Simulation summary

wurtzite GaN (space group P6_3mc, No. 186), sulfur–vacancy complex (SN–VGa), charge 0, spin 1, about C1 symmetry, nucleus: N with 3 Ga at 1.93 to 1.94 Å, with the most spin, mean of 2 alike by HSE06 hybrid DFT => a_iso(¹⁴N) 18.7 MHz, nitrogen-14 anisotropic hyperfine parameter (A∥ − a)/2 19.4 MHz, ¹⁴N quadrupole coupling constant e²qQ/h 4.18 MHz, EFG asymmetry (Vxx − Vyy)/Vzz 0.04, net unpaired spin inside the atomic Voronoi polyhedron 0.850 electrons, PAW-sphere s spin population of the atom 0.024 electrons
Ge-O bond scission of GeF3-OSi(OH)3 by water in aqueous solution, as a cluster model of Ge silicate, 3 further explicit waters, in pure water, an alternative to the lowest path found, associative path by r²SCAN-D4/SMD//B3LYP-D4 (remark: this method missed its lab check) => Gibbs energy of activation at 25 °C taken as the largest increase from the reactants or any preceding minimum 48.6 kJ/mol
p(2×2) buckled-dimer reconstruction of clean Ge(100), band of the symmetric N-C stretch of CH3 bonded to N (one mode per cell) at the reacting site after the step SiMe3(NMe2) → SiMe3* + NMe2*, 1.3 nm² cell by GGA-PBEsol (remark: the product may have lower forms) => mean bond distance of the stretching bonds 1.445 Å
amorphous In-Ga oxide (In:Ga = 2:1), O atom (bonded to 4 In; to 4 In and 1 Ga without the defect; 3.65 Å from the defect) at interstitial H (charge +1; as a hydroxyl; nearest metals In at 2.3 Å, In at 2.6 Å, In at 2.7 Å, In at 2.7 Å and Ga at 3.0 Å) by HSE06 on r²SCAN geometries (remark: such values missed their lab check; a learned potential made the glass) => nuclear quadrupole coupling constant C_Q of ¹⁷O 1.84 MHz
Sc diffusion along the coincident-site Rh(111)/Al2O3(0001) heterointerface (Al-terminated α-Al2O3), matched at 3:1 surface cells, rotated by 30°, Al2O3 strained by -2.2% and -2.2% by GGA-PBEsol (remark: the same calculation in r2SCAN missed its lab check; an idealized interface; the cell's two interfaces act on each other across the thin layer) => Q ∥ [-101] (incl. any defect formation) 2.65 eV, Q ∥ [1-21] (incl. any defect formation) 2.65 eV, activation energy difference relative to bulk diffusion, along the easiest direction -1.20 eV, difference between grain-boundary and bulk activation energies plus segregation energy (lowest-barrier direction) -2.54 eV
β-Ga2O3 (space group C2/m), vacancy of O next to a vacancy of O, charge +1, spin 1/2, on the O site with 3 Ga at a mean 1.91 Å and the O site with 3 Ga at a mean 1.87 Å, about C1 symmetry, nucleus: Ga with 5 O at 1.90 to 2.03 Å, 3.57 Å from the atom with the most spin by HSE06 hybrid DFT (remark: this charge is never the stable one; the isotropic part lacks core polarization) => A_iso(⁶⁹Ga) 183 MHz, Ga-69 dipolar hyperfine constant A_dip (A∥ = A_iso + 2A_dip) 11.4 MHz
2H-MoS2 (space group P6_3/mmc, No. 194), nitrogen–titanium complex (NS–TiMo), 2H polytype, at the measured lattice, charge -1, atom: Mo with 1 N at 1.98 Å and 5 S at 2.40 to 2.43 Å, 2.0 Å from the defect by r2SCAN meta-GGA => ground-state partial charge on molybdenum from Bader analysis 1.40 e, change in Mo Bader charge relative to the perfect crystal 0.14 e
zinc-blende InP (space group F-43m, No. 216), substitutional tungsten on the indium site (WIn), in its lowest form at each charge by DD-r²SCAN => ΔV_rel (q = +1, EF = EV) -7.2 Å^3, relaxation volume ΔV_rel of the +1 charge state, Fermi energy at the conduction band edge 6.9 Å^3, ∂E^f/∂ε_biax, (001) plane, tensile ε > 0, q = +1, EF = VBM 29 meV/%, dE_f/dε (uniaxial stress ∥ [110], tensile ε > 0, q = +1, EF = E_VBM) 14 meV/%
lone iridium adatom at a B step on Ir(111) whose edge has cobalt in every second site by transition-state theory on RPBE with PBEsol's prefactor (remark: the same calculation in r2SCAN+rVV10 missed its lab check on barriers; the adatom is metastable, as it's lower once it enters or rearranges the surface; the added element's arrangement is assumed) => hop frequency per pathway along the bottom of the step at 25 °C 0.24 s⁻¹, hop frequency per pathway along the bottom of the step at 100 °C 85 s⁻¹, hop frequency per pathway along the bottom of the step at 250 °C 70000 s⁻¹, hop frequency per pathway along the bottom of the step at 400 °C 2.9e+06 s⁻¹
a free-standing (0001) film of 7 cation layers cut from α (corundum, R-3c) Al2O3, indexed on a 4.8 × 4.8 × 13.0 Å cell, 2×2 cell, bare, doped with 1 La for Al per 78 Å² cell, dopants in the second cation layer by r²SCAN+rVV10 (remark: not checked against measurements) => mean effective co-ordination number of lanthanum 3.0, average length of the bonds formed by lanthanum 2.152 Å, average net Bader charge per La atom 2.11 e, change in bond vectors far from the dopant atoms (mean) 0.00 Å
cubic C (space group Fd-3m, No. 227), substitutional S on the C site at the Lomer dislocation core, Burgers vector 1/2⟨110⟩, line along ⟨110⟩, glide plane (001), core structure: 5/7 ring, one defect per 10.1 Å of line by r2SCAN meta-GGA (remark: this method missed its lab check in Si; the crystal between the cell's cores is strongly sheared) => binding energy to the dislocation (positive = attractive) for a mid-gap Fermi level, charge state 0 at the core and +1 in the bulk 5.88 eV, binding energy to the dislocation in charge state +2 (positive = attractive) 3.41 eV, binding energy to the dislocation in charge state +1 (positive = attractive) 5.18 eV, binding energy to the dislocation in charge state 0 (positive = attractive) 6.87 eV, binding energy to the dislocation in charge state -1 (positive = attractive) 8.11 eV
amorphous Ga-Zn oxide (Ga:Zn = 5:1), O atom (bonded to 2 Ga and 1 Zn; 2.80 Å from the defect) (the higher in coupling of 2 such) at interstitial H (charge -1; as H on metal; nearest metals Zn at 1.6 Å, Ga at 1.8 Å, Ga at 2.7 Å, Ga at 2.8 Å and Ga at 2.8 Å) by LAK on r²SCAN geometries (remark: such values missed their lab check; a learned potential made the glass; usually not the lowest form at this charge) => nuclear quadrupole coupling constant C_Q of ¹⁷O 4.91 MHz